First-principles data

LiAgAl₂S₄ (#82) / DSH / calculated lowest direct band-gap energy E_dir 4.948 eV
Cu₂ZnSnS₃Se (#1), +2% [010] uniaxial strain / r2SCANh / calculated lowest direct band-gap energy E_dir 0.993 eV
Zn5STe4 (R3m) / HSE03+SOC / calculated lowest direct band-gap energy E_dir 1.001 eV
Ga₅C₃N (#186) / r²SCAN / calculated lowest direct band-gap energy E_dir 0.629 eV
AgCuZnSiSe₄ (#82), -1% (100) biaxial strain / HSE06 / calculated lowest direct band-gap energy E_dir 1.423 eV / strain energy 0.994 meV atom⁻¹ / average in-plane normal stress (+ tensile, − compressive) -0.705 GPa
Lu₂AlGaW₂O₁₂ (#147) / HSE06 / calculated lowest direct band-gap energy E_dir 5.123 eV
BAlAs2 (Pmm2), +1.5% biaxial strain in the (001) plane / DD-RSH-CAM / calculated lowest direct band-gap energy E_dir 0.872 eV
Cd5HgZn2Te8 (P3m1) / r²SCAN / calculated lowest direct band-gap energy E_dir 0.761 eV
InAl₄P₄Sb (#160), +1.5% [112̄0] uniaxial strain / PBEsol (remark: doubtful: the gap is so narrow that the bands may be crossed or inverted) / calculated lowest direct band-gap energy E_dir 0.566 eV
MgCdHg₃S₅ (#160), -3% (101̄0) biaxial strain / HSE06 / calculated lowest direct band-gap energy E_dir 1.049 eV
Ag₂SiS₃ (#9), -1% [010] uniaxial strain / HSE06 / calculated lowest direct band-gap energy E_dir 2.510 eV / strain energy 0.409 meV atom⁻¹ / uniaxial stress σ (positive in tension) -0.603 GPa
AlSnTe3 (P-31m), -2% biaxial strain in the (0001) plane / LMBJ / calculated lowest direct band-gap energy E_dir 1.176 eV